Simulation summary

We ran transition-state theory on rev-vdW-DF2//r2SCAN+rVV10 on (2,4-dimethylpentadienyl)(ethylcyclopentadienyl)ruthenium adsorbed on a-HfO2 with an OH site density of 6.7 sites/nm² (slab cell with a surface area of 1.19 nm²) (remark: not checked against measurements; one patch of a glass that a learned potential made) and found that its E_a(molecular desorption, 250 °C) in the Arrhenius rate law is 1.02 eV, its log10 k_des (k_des in s⁻¹) for desorption of the intact molecule at 150 °C is 5.8, its log10 k_des (k_des in s⁻¹) for desorption of the intact molecule at 250 °C is 8.2, its log10 k_des (k_des in s⁻¹) for desorption of the intact molecule at 350 °C is 9.7 and its log10 k_des (k_des in s⁻¹) for desorption of the intact molecule at 450 °C is 10.8.
We ran r2SCAN on Al-site Mn at the commensurate RuAl(110)/TiN(111) heterointerface, Ti-terminated on the TiN side (most stable site, solute coverage 1 atom per 1.64 nm², 13:21 coincidence cell, 11.3° rotation, TiN strained 1.7% and -1.2%) (remark: an idealized interface, with no sites tried inside the TiN) and found that its r_min(Mn–Ru) measured from the solute is 2.56 Å, its r_min(Mn–Al) measured from the solute is 2.81 Å, its atoms-in-molecules (AIM) charge of the Mn solute atom is 0.71 e, its Hirshfeld magnetic moment of the Mn solute is 3.12 μB and its Voronoi volume of the Mn solute is 13.5 Å3.
We ran HSE06 on O vacancy near the amorphous HfO2/amorphous InGa3Zn2O8 interface (2.5 Å into the amorphous InGa3Zn2O8 from interface 1, total charge 0, reaction: the O vacancy + H2 → 2 H on its cations) (remark: one path at one site in one model; not checked against measurements) and found that its forward energy barrier is 1.41 eV, its activation energy of the reverse reaction is 1.40 eV and its reaction energy, ΔE is 0.01 eV.
When interstitial O in wurtzite GaN in P63mc (net spin 1 μB at charge -1 and 0 μB at charge -2, in a metastable form at charge -2) is calculated with HSE06 (remark: one charge is never the lowest (negative U)), the mass-weighted displacement ΔQ between charge states -1 and -2 is 2.88 amu^½ Å and the maximum ionic displacement between the -1 and -2 charge states is 0.42 Å.
We ran rev-vdW-DF2 on CO-covered Si/Ti-terminated C54-TiSi2(131) (a < b < c setting) (lateral cell area: 1.11 nm²) and found that its WF at 7.2 per nm² is 5.76 eV, its average net Bader charge on each adsorbate at 7.2 nm^-2 is -0.34 e, its WF at 9.0 per nm² is 6.08 eV, its average net Bader charge on each adsorbate at 9.0 nm^-2 is -0.39 e, its WF at 10.9 per nm² is 6.08 eV and its average net Bader charge on each adsorbate at 10.9 nm^-2 is -0.39 e.
When Al(N(CH3)2)(C2H5) adsorbed on Al-terminated Al3Ti(110) is calculated with rev-vdW-DF2, the total net Bader charge summed over the adsorbate atoms is -0.46 e, the ΔΦ_ads at an area of 1.4 nm² per adsorbate is -0.38 eV and the maximum harmonic vibrational wavenumber of the adsorbate is 2978 cm^-1.
We ran r2SCAN on an O atom (bonded to 4 In; 3.46 Å from the defect) at interstitial H (charge +1; as a hydroxyl; nearest metals Zn at 2.2 Å, In at 2.6 Å, In at 2.7 Å, In at 2.8 Å and In at 2.9 Å) in amorphous oxide with a metal composition of In:Ga:Zn = 10:1:1 (remark: not checked against measurements; a learned potential made the glass; without the cell's charged background, about 0.2 eV higher per unit of positive charge; with the core hole its sign may differ) and found that its initial-state ΔBE(O 1s) vs. the O mean in the defect-free film is 0.06 eV and its O 1s binding energy shift in the initial-state approximation, relative to the same atom without the defect is 0.02 eV.
We ran HSE06 on r2SCAN+rVV10 geometries on a 5-monolayer-thick MoSe2 film stacked AbA/BcB/AbA/BcB/AbA (atomic planes listed from the bottom, A/B/C for anions and a/b/c for cations) (remark: not checked against measurements) and found that its E_VBM(Γ) − E_vac (top side) is -5.399 eV, its share of the VBM partial charge density in layer 1 from the bottom is 6 %, its share of the VBM partial charge density in layer 2 from the bottom is 27 %, its share of the VBM partial charge density in layer 3 from the bottom is 36 %, its share of the VBM partial charge density in layer 4 from the bottom is 27 % and its share of the VBM partial charge density in layer 5 from the bottom is 6 %.
We ran transition-state theory on HSE06-D3(BJ)//r2SCAN+rVV10 on tricarbonyl(trimethylenemethane)ruthenium adsorbed on a full inhibitor layer of trimethoxy(propyl)silane (bound by Si(nPr)(OMe)3 + H* → SiC5H13O2* + CH4O; 2.0 per nm²), less one molecule per cell, on W native oxide, modeled as a-WO3 with 4.1 OH/nm² (supercell area 1.46 nm², p_gas = 10 Pa) (remark: not checked against measurements; one patch of a glass that a learned potential made; with estimated vibrations) and found that its log10 θ_eq of the intact molecule at 250 °C, neglecting reactions is -6.0.
When the isolated neutral Cr–Sn diatomic system (energy: CM frame, scattering: classical, potential: repulsive part, state: lowest found) is calculated with scalar-relativistic MP2 (remark: not checked against measurements; less sure, as one determinant describes the pair poorly), the momentum-transfer cross section at 100 eV is 4.56 Å², the momentum-transfer cross section at 300 eV is 2.75 Å², the momentum-transfer cross section at 1000 eV is 1.44 Å² and the momentum-transfer cross section at 3000 eV is 0.759 Å².
When a Si atom (in a molecule with no bond to the surface; bonded to 2 H and 2 N) of intact adsorbed SiH2(NEt2)2 on OH-terminated α-cristobalite SiO2(101) bearing 4.9 single Si–OH groups per square nanometer (coverage = 0.61/nm2) is calculated with r2SCAN+rVV10, the interatomic distance between bonded Si and H atoms is 1.48 Å, the interatomic distance between bonded Si and N atoms is 1.74 Å and the vertical distance above the highest heavy atom of the adsorbate-free surface is 1.3 Å.
We ran HSE06 on interstitial Mo in monoclinic ZrO2 in P21/c (remark: a lower state may be missing; less sure for a partly filled d or f shell; a charge may not be stable; the host's gap may be too narrow; this method missed its lab check) and found that its charge-state transition level (5+/4+) referenced to the VBM is 1.72 eV, its charge-state transition level (5+/4+) under the CBM is 3.54 eV, its charge-state transition level (4+/3+) referenced to the VBM is 1.88 eV and its charge-state transition level (4+/3+) under the CBM is 3.38 eV.
We ran LDA on perovskite SrTiO3 with 1 Sr for Ti and 1 O vacancy in 8 formula units (lowest arrangement found, stress-free) (remark: not checked against measurements) and found that its energy relative to 0.875 perovskite SrTiO3 + 0.25 rock-salt SrO is 358.5 meV per formula unit.
We ran B3LYP-D4/C-PCM with no outer waters on [TiO(C2H3O2)2(H2O)2] in water (distorted pentagonal bipyramidal, singlet, ligand bound by 4 carboxyl O; ligand, in any protonation state: acetate) and found that its O-H bond distance (most positive H) is 0.972 Å, its zero-point energy is 404.5 kJ mol⁻¹ and its coordination number of the Ti center is 7.
We ran r2SCAN+rVV10 on the reaction Ru(EtCp)(dmpd) → Ru(dmpd)* + EtCp* (Ru(EtCp)(dmpd) = (2,4-dimethylpentadienyl)(ethylcyclopentadienyl)ruthenium) at a full inhibitor layer of acetic acid (bound by AcOH → C2H3O2* + ½ H2; 5.6 per nm²) on clean TiN(100) (slab cell with a surface area of 1.78 nm²) (remark: not checked against measurements; a surface atom is drawn up, over an unknown barrier; from a constrained structure, not a true saddle; its electronic state is in doubt) and found that its transition-state energy relative to the separated reactants is 6.15 eV, its barrier height measured from the adsorbed state is 6.78 eV and its E_TS(inhibited) − E_TS(uninhibited), each at its best site is 5.88 eV.
When the Ir(CH3)(CO)3* fragmentation step giving Ir(CO)3* + CH3* on an IrAl(110) slab with an Al/Ir mixed termination is calculated with r2SCAN+rVV10//rev-vdW-DF2 (remark: the same calculation in rev-vdW-DF2 missed its lab check), the activation energy from the adsorbed reactant is 1.10 eV.
We ran r2SCAN+rVV10 on GaN, layered hexagonal, buckling suppressed by constraint, Er dopant on 50% of cation sites (0 GPa, Ga24Er24N48 quasirandom supercell, single configuration) and found that its cell volume normalized per cation site is 27.53 Å3 and its ratio of lattice constants c/a is 1.314.
We ran ωB97M-V//PBE0-D3(BJ) on the gas-phase reaction TiCp2Cl2 + SiH4 → TiCp2HCl + SiH3Cl (remark: not checked against measurements) and found that its reaction enthalpy at 298 K is 22.1 kJ mol⁻¹, its ΔG (298 K, 1 bar) is 15 kJ mol⁻¹, its ΔG (500 K, 1 bar) is 10 kJ mol⁻¹ and its ΔG (700 K, 1 bar) is 5 kJ mol⁻¹.
When the reaction Ru(EtCp)2 → C14H17Ru* + H* (by C-H scission; Ru(EtCp)2 = bis(ethylcyclopentadienyl)ruthenium) at a full inhibitor layer of benzenethiol (bound by PhSH → C6H5* + S* + ½ H2; 1.9 per nm²), less one molecule per cell, on clean (0001) surface of ruthenium (supercell area 1.57 nm², p_gas = 10 Pa) is calculated with transition-state theory on r2SCAN+rVV10 (remark: not checked against measurements; an unconfirmed saddle; the inhibitors move aside, over an unknown barrier; with estimated vibrations), the Arrhenius activation energy of the surface reaction starting from the adsorbed state at 250 °C is 1.18 eV, the log10 of the frequency factor for reaction of the adsorbed molecule in s⁻¹ at 250 °C is 13.1, the log10 of the surface reaction rate constant relative to the adsorbed state, k in s⁻¹, T = 250 °C is 1.7 and the log10 of the fraction of impinging molecules that react at 250 °C is 0.0.
When a Zn atom (bonded to 4 O; 3.71 Å from the defect) at an O vacancy holding one H (charge +1; as H on metal; the missing O was bonded to 1 Ga and 2 Zn; nearest metals Zn at 1.7 Å, Zn at 1.8 Å, Ga at 2.6 Å, Zn at 3.1 Å and Ga at 3.2 Å) in amorphous oxide with a metal composition of In:Ga:Zn = 1:1:2 is calculated with r2SCAN (remark: not checked against measurements; a learned potential made the glass; without the cell's charged background, about 0.2 eV higher per unit of positive charge; with the core hole its sign may differ), the initial-state ΔBE(Zn 1s) vs. the Zn mean in the defect-free film is 0.25 eV and the Zn 1s binding energy shift in the initial-state approximation, relative to the same atom without the defect is 0.02 eV.
We ran HSE06 on Co-doped tetragonal (P42/nmc) HfO2 with Co on 6.25% of cation sites and compensating vacancies on 3.12% of O sites (0 GPa, Hf30Co2O62 quasirandom supercell, single configuration) (remark: the same calculation in r2SCAN+rVV10 missed its lab check; the tetragonal cell is distorted, and is tetragonal only on average) and found that its mean static k value at fixed strain is 32.2, its minimum principal value of the static relative permittivity tensor at fixed strain is 18.9, its median principal value of the static relative permittivity tensor, constant strain is 29.9 and its maximum principal value of the clamped static dielectric tensor (constant strain) is 47.7.
When the reaction N-H* + MoO2Cl2 → N-MoO2Cl* + HCl (first ligand exchange) on Si(100)-(2×1) with each dimer carrying NH2 on one atom and H on the other, NH2 always on the same side of the row (lateral cell area of 1.18 nm²) is calculated with HSE06-D3(BJ)//r2SCAN+rVV10 with a ωB97M-V cluster correction (remark: r2SCAN+rVV10 missed its lab check on barriers), the ΔE‡ (from the adsorbed state) is 0.64 eV, the transition-state energy relative to the separated reactants is -0.71 eV, the reverse barrier from an intermediate is 0.49 eV and the energetic span δE, max(E_j − E_i) with state j after state i, desorption included is 1.16 eV.
When the aqueous cleavage of the Si-H bond of Si(OSiH3)3-H (a cluster model of silicon's native oxide) by F⁻ with NH4⁺ (3 additional explicit water molecules, 1 M preassociated etchant, associative pathway) is calculated with ωB97M-V/SMD//B3LYP-D4 (remark: this method missed its lab check; the change with temperature is unreliable; B3LYP-D4 and ωB97M-V disagree, so the saddle may be misplaced), the effective activation Gibbs energy at 80 °C (maximum rise above the lowest preceding minimum, reactants included) is 89.2 kJ mol⁻¹ and the lg(k/s⁻¹) per bond from Eyring theory at 80 °C and c(preassociated etchant) = 1 mol/L is -0.3.
We ran HISS on a near-interface C dangling bond with three Si back-bonds at nitrided SiO2 on polar-face 4H-SiC (1.0 Å into the 4H-SiC from interface 2, the C face, (000-1), of 4H-SiC against nitrided SiO2) (remark: one site in one model; one charge is only metastable; the same calculation in HSE06 failed its lab check) and found that its thermodynamic charge-state transition energy (+1/0) measured from the valence band top of 4H-SiC is -0.18 eV.
When a near-interface N dangling bond back-bonded to two Si for Si3N4 on polar GaN faces (3.3 Å into the amorphous Si3N4 from interface 1, the Ga face, (0001), of GaN against Si3N4, total charge +1, reaction: N-H + H on an anion → bare N + H2) is calculated with HSE06 (remark: one path at one site in one model; not checked against measurements), the E(initial) − E(neutral DB) − E(H2, gas) − E(hole at GaN VBM) is -4.46 eV.
We ran B2GP-PLYP-D3(BJ)//ωB97X-D3(BJ) on the gas-phase dissociative electron attachment e⁻ + SiHMe(OEt)2 → SiH(OEt)2 + CH3⁻ (remark: not checked against measurements) and found that its thermodynamic threshold (T = 0 K) is 4.00 eV.
When the gas-phase ion-pair dissociation e⁻ + WHCl2 → WHCl⁺ + Cl⁻ + e⁻ is calculated with ωB97M-V//ωB97X-D3(BJ) (remark: not checked against measurements), the thermodynamic threshold (T = 0 K) is 9.11 eV.
When the reaction [C6H6N]* + HfCl4 → Cl* + [C6H6N]HfCl3 at a full inhibitor layer of aniline (bound by aniline + OH* → C6H6N* + H2O; 4.3 per nm²), less one molecule per cell, on a-InGaZnO4 with an OH site density of 6.9 sites/nm² (slab cell with a surface area of 1.16 nm²) is calculated with rev-vdW-DF2//r2SCAN+rVV10 (remark: not checked against measurements; one patch of a glass that a learned potential made; the slab has a lower form), the ΔE_rxn (separated reactants → adsorbed products) is -0.32 eV.
When the Σ11 (441)/(-2-25)[1-10] asymmetric tilt grain boundary in fcc Au is calculated with r2SCAN (remark: this method missed its lab check; a lower structure may exist; may depend on the cell's size), the GBE is 0.321 J/m2 and the areal excess volume is 0.24 Å.
We ran RPBE + defect scattering theory on the point defect Cl_i in zirconium silicide (Zr2Si) in I4/mcm, no. 140 (remark: not checked against measurements) and found that its direction-averaged residual resistivity per atomic percent in the dilute limit is 43.7 μΩ cm per at.%.
We ran ωB97M-V/SMD//B3LYP-D4 on the aqueous reaction Si(NH2)(OSiH3)3 + H2O → Si(OH)(NH2)(OSiH3)2 + SiH3(OH) (undissociated molecules at 1 mol/L in pure water, no explicit solvent) (remark: checked against only a few measurements) and found that its free energy of reaction ΔG_r (T = 25 °C) is 5.1 kJ mol⁻¹ and its electronic reaction energy ΔE is 19.2 kJ mol⁻¹.
When an O vacancy with added N near the interface of amorphous SiO2 on amorphous InGaZnO4 (model 2) (0.5 Å into the amorphous SiO2 from interface 2) is calculated with HSE06 (remark: one site in one model; this method missed its lab check), the a_iso (14N, atom with the most spin, q = 0) is 34.4 MHz.